{"compound": "rutile TiO2", "space_group": "P42/mnm", "system": "Mo on Ti's site, charge +1, spin 1/2, about Cs symmetry, nucleus: O with 3 Ti at 1.95 Å, 5.44 Å from the atom with the most spin, mean of 2 alike", "method": "r2SCAN on HSE06 geometries", "remark": "its structure isn't quite that of the measured centre; in a test radical the isotropic part was over 25% off the all-electron value", "¹⁷O A_iso [MHz]": -2.19, "anisotropic ¹⁷O hyperfine coupling constant b (A∥ = a + 2b) [MHz]": -0.07}
{"compound": "low quartz (SiO2)", "system": "B substitutional on Si neighboring interstitial K, charge +1, spin 1/2, about C1 symmetry, nucleus: O with 2 Si at 1.59 to 1.62 Å, 2.6 Å from the atom with the most spin", "method": "DFT-HSE06", "¹⁷O A_iso [MHz]": -2.23, "anisotropic ¹⁷O hyperfine coupling constant b (A∥ = a + 2b) [MHz]": -3.56, "electric quadrupole interaction constant eQV_zz/h of O-17 [MHz]": -4.88, "η_Q": 0.32, "N↑ − N↓ in the atom's Voronoi cell [electrons]": 0.016, "site-projected net spin of p character (PAW sphere) [electrons]": 0.016}
{"compound": "hafnon (HfSiO4)", "system": "La substitutional on Hf neighboring interstitial H, charge -1, spin 1/2, about C1 symmetry, nucleus: O with 1 Si at 1.64 Å and 2 Hf at 2.12 to 2.20 Å, 2.14 Å from the atom with the most spin", "method": "DFT-HSE06", "remark": "this charge is never the stable one", "¹⁷O A_iso [MHz]": -26.3, "anisotropic ¹⁷O hyperfine coupling constant b (A∥ = a + 2b) [MHz]": -8.16, "electric quadrupole interaction constant eQV_zz/h of O-17 [MHz]": 2.84, "η_Q": 0.83, "N↑ − N↓ in the atom's Voronoi cell [electrons]": 0.044, "s-orbital spin population in the atom's PAW sphere [electrons]": 0.003}
{"compound": "wurtzite ZnO", "space_group": "No. 186", "system": "Pd substitutional on Zn, charge -1, spin 1/2, about Cs symmetry, nucleus: O with 3 Zn at 1.93 Å and 1 Pd at 2.31 Å, 2.31 Å from the atom with the most spin", "method": "PBEsol on HSE06 geometries", "¹⁷O A_iso [MHz]": -52.7, "anisotropic ¹⁷O hyperfine coupling constant b (A∥ = a + 2b) [MHz]": -14.8, "electric quadrupole interaction constant eQV_zz/h of O-17 [MHz]": 1.21, "N↑ − N↓ in the atom's Voronoi cell [electrons]": 0.096}
{"compound": "cubic Y2O3", "system": "N substitutional on O neighboring an Y vacancy, charge 0, spin 1, on the Y site with 6 O at a mean 2.28 Å, about C1 symmetry, nucleus: O with 4 Y at 2.29 to 2.31 Å, 3.06 Å from the atom with the most spin", "method": "r2SCAN on HSE06 geometries", "remark": "in a test radical the isotropic part was over 25% off the all-electron value", "¹⁷O A_iso [MHz]": -2.39, "anisotropic ¹⁷O hyperfine coupling constant b (A∥ = a + 2b) [MHz]": -1.50}
{"compound": "monoclinic HfO2", "system": "C substitutional on O neighboring a Zr substitutional on Hf, charge -1, spin 1/2, on the O site with 4 Hf at a mean 2.20 Å, about C1 symmetry, nucleus: O with 3 Hf at 2.12 to 2.28 Å and 1 Zr at 2.29 Å, 2.69 Å from the atom with the most spin", "method": "DD-PBE0 on HSE06 geometries", "remark": "this charge is never the stable one", "¹⁷O A_iso [MHz]": -16.5, "anisotropic ¹⁷O hyperfine coupling constant b (A∥ = a + 2b) [MHz]": -5.10, "electric quadrupole interaction constant eQV_zz/h of O-17 [MHz]": -0.82, "N↑ − N↓ in the atom's Voronoi cell [electrons]": 0.034}
{"compound": "ordered Hf0.5Zr0.5O2", "space_group": "No. 7", "system": "Ta substitutional on Hf neighboring interstitial H, polar orthorhombic phase, Hf and Zr in alternate (001) planes, charge -1, spin 1/2, about C1 symmetry, nucleus: O with 1 Ta at 2.05 Å, 2 Zr at 2.05 to 2.13 Å and 1 H at 2.28 Å, 2.05 Å from the atom with the most spin", "method": "DFT-HSE06", "¹⁷O A_iso [MHz]": -1.51, "anisotropic ¹⁷O hyperfine coupling constant b (A∥ = a + 2b) [MHz]": -5.66, "electric quadrupole interaction constant eQV_zz/h of O-17 [MHz]": 2.61, "η_Q": 0.49, "N↑ − N↓ in the atom's Voronoi cell [electrons]": 0.051, "site-projected net spin of p character (PAW sphere) [electrons]": 0.015}
{"compound": "monoclinic ZrO2", "system": "Bi substitutional on Zr, charge 0, spin 1/2, about C1 symmetry, nucleus: O with 3 Zr at 2.16 to 2.24 Å and 1 Bi at 2.27 Å, 2.27 Å from the atom with the most spin", "method": "DD-PBE0 on HSE06 geometries", "remark": "this charge is never the stable one", "¹⁷O A_iso [MHz]": -55.3, "anisotropic ¹⁷O hyperfine coupling constant b (A∥ = a + 2b) [MHz]": -22.6, "electric quadrupole interaction constant eQV_zz/h of O-17 [MHz]": -2.50, "N↑ − N↓ in the atom's Voronoi cell [electrons]": 0.137}
{"compound": "monoclinic Ga2O3", "system": "N substitutional on O neighboring a Zn substitutional on Ga, charge +2, spin 1, on the Ga site with 4 O at a mean 1.84 Å and the O site with 3 Ga at a mean 1.91 Å, about C1 symmetry, nucleus: O with 2 Ga at 1.81 to 1.89 Å and 1 Zn at 1.86 Å, 2.96 Å from the atom with the most spin", "method": "DD-PBE0 on HSE06 geometries", "remark": "the ground state is unsure", "¹⁷O A_iso [MHz]": -4.88, "anisotropic ¹⁷O hyperfine coupling constant b (A∥ = a + 2b) [MHz]": -2.23, "electric quadrupole interaction constant eQV_zz/h of O-17 [MHz]": 6.18, "N↑ − N↓ in the atom's Voronoi cell [electrons]": 0.022}
{"compound": "corundum (Al2O3)", "system": "Ge substitutional on Al neighboring an O interstitial, charge 0, spin 1/2, about C1 symmetry, nucleus: O with 4 Al at 1.82 to 1.99 Å, 2.16 Å from the atom with the most spin", "method": "DFT-HSE06", "remark": "this charge is never the stable one", "¹⁷O A_iso [MHz]": -30.0, "anisotropic ¹⁷O hyperfine coupling constant b (A∥ = a + 2b) [MHz]": -7.90, "electric quadrupole interaction constant eQV_zz/h of O-17 [MHz]": 2.08, "η_Q": 0.72, "N↑ − N↓ in the atom's Voronoi cell [electrons]": 0.043, "s-orbital spin population in the atom's PAW sphere [electrons]": 0.004}
{"compound": "zircon-type ZrSiO4", "system": "P substitutional on Si, charge -2, spin 1/2, about C1 symmetry, nucleus: O with 1 P at 1.83 Å and 2 Zr at 2.04 to 2.09 Å, 1.83 Å from the atom with the most spin", "method": "PBEsol on HSE06 geometries", "remark": "this charge is never the stable one", "¹⁷O A_iso [MHz]": -103, "anisotropic ¹⁷O hyperfine coupling constant b (A∥ = a + 2b) [MHz]": -14.4, "N↑ − N↓ in the atom's Voronoi cell [electrons]": 0.107}
{"compound": "cassiterite (SnO2)", "system": "Au substitutional on Sn, charge 0, spin 1/2, about C2h symmetry, nucleus: O with 1 Au at 2.02 Å and 2 Sn at 2.09 Å, 2.02 Å from the atom with the most spin, mean of 2 alike", "method": "PBEsol on HSE06 geometries", "¹⁷O A_iso [MHz]": -18.5, "anisotropic ¹⁷O hyperfine coupling constant b (A∥ = a + 2b) [MHz]": -3.79, "electric quadrupole interaction constant eQV_zz/h of O-17 [MHz]": 9.05, "N↑ − N↓ in the atom's Voronoi cell [electrons]": 0.022}
{"compound": "sinoite (Si2N2O)", "system": "Bi substitutional on Si, charge -2, spin 1/2, about C1 symmetry, nucleus: O with 2 Si at 1.64 Å, 2.82 Å from the atom with the most spin", "method": "DD-PBE0 on HSE06 geometries", "remark": "this charge is never the stable one", "¹⁷O A_iso [MHz]": -3.92, "anisotropic ¹⁷O hyperfine coupling constant b (A∥ = a + 2b) [MHz]": -1.38, "electric quadrupole interaction constant eQV_zz/h of O-17 [MHz]": -5.71, "N↑ − N↓ in the atom's Voronoi cell [electrons]": 0.025}
{"compound": "bixbyite In2O3", "space_group": "No. 206", "system": "W substitutional on In neighboring an In vacancy, charge +1, spin 1/2, on the In site with 6 O at a mean 2.18 Å and the In site with 6 O at a mean 2.19 Å, about C1 symmetry, nucleus: O with 3 In at 2.16 to 2.30 Å, with the most spin", "method": "PBEsol on HSE06 geometries", "remark": "this charge is never the stable one", "¹⁷O A_iso [MHz]": -20.7, "anisotropic ¹⁷O hyperfine coupling constant b (A∥ = a + 2b) [MHz]": -89.7, "electric quadrupole interaction constant eQV_zz/h of O-17 [MHz]": -8.44, "N↑ − N↓ in the atom's Voronoi cell [electrons]": 0.625}
{"compound": "tetragonal SrTiO3", "space_group": "I4/mcm", "system": "Ru on Ti's site, charge +1, spin 3/2, about C1 symmetry, nucleus: O with 1 Ru at 1.91 Å, 1 Ti at 2.07 Å and 2 Sr at 2.66 to 2.74 Å, 1.91 Å from the atom with the most spin", "method": "DFT-HSE06", "remark": "some of the distortion may be the host's own", "¹⁷O A_iso [MHz]": -3.95, "anisotropic ¹⁷O hyperfine coupling constant b (A∥ = a + 2b) [MHz]": 5.20, "electric quadrupole interaction constant eQV_zz/h of O-17 [MHz]": -4.49, "η_Q": 0.02, "N↑ − N↓ in the atom's Voronoi cell [electrons]": 0.170, "s-orbital spin population in the atom's PAW sphere [electrons]": 0.002}
{"compound": "rock-salt MgO", "system": "Ga substitutional on Mg neighboring a Mg vacancy, charge +2, spin 3/2, about C2v symmetry, nucleus: O with 6 Mg at 2.09 to 2.14 Å, 5.12 Å from the atom with the most spin, mean of 2 alike", "method": "PBEsol on HSE06 geometries", "¹⁷O A_iso [MHz]": -0.51, "anisotropic ¹⁷O hyperfine coupling constant b (A∥ = a + 2b) [MHz]": -2.27, "electric quadrupole interaction constant eQV_zz/h of O-17 [MHz]": -0.88, "N↑ − N↓ in the atom's Voronoi cell [electrons]": 0.048}